crystal, space group, case, method, remark, result
Fe1 W3, Fm-3m, "(110) surface, 4.4 Å thick", PBEsol, -, vacuum work function 4.74 eV
C1 N2 Nb2 W1, P3m1, -, PBEsol, -, electronic density of states near the Fermi level (within about 0.4 eV) 0.176 states/eV per atom
Al3 Th1, P63/mmc, -, r2SCAN, -, V/N 21.2 Å^3/atom
ordered GeS0.5Se0.5, Pmc21, "nanosheet, 1-layer", rev-vdW-DF2, -, EA 3.48 eV
Bi4 Ge1 Sn1 Te8, C2/m, -, LDA, -, V/N 32.0 Å^3/atom
roquesite (copper indium disulfide), -, "(110) surface, 3.9 Å thick", PBE, -, mean nearest-neighbour distance 2.322 Å; film thickness measured between the outermost atomic centers 2.513 Å; minimum atomic pair distance r_min 2.223 Å
behierite (BTaO4), -, "(100) surface, 9.3 Å thick", PBEsol, -, mean nearest-neighbour distance 1.559 Å; film thickness measured between the outermost atomic centers 8.397 Å; minimum atomic pair distance r_min 1.435 Å
La1 Mn1 Si2, Cmcm, "(001) surface, 8.1 Å thick", RPBE, -, magnetic moment 0.62 Bohr magnetons per atom
ZrV2, I41/amd, under -1.2% of biaxial strain in the (001) plane, SCAN, -, electronic density of states near the Fermi level (within about 0.4 eV) 1.787 states/eV per atom
ordered Ge0.125Si0.875, Amm2, "neutral V_Si (site 3 of 5), in the silicon-rich limit, using a cell of 32 atoms", PBE, doubtful, defect formation enthalpy ΔH_f 2.86 eV
B2 NiMn, Pm-3m, "(110) surface, 10.1 Å thick", revPBE, doubtful: it includes the strain energy of another functional's geometry, surface energy σ 1.80 J/m2
As1 In2 N1, P3m1, -, PBEsol, -, theoretical bandgap energy 0.00 eV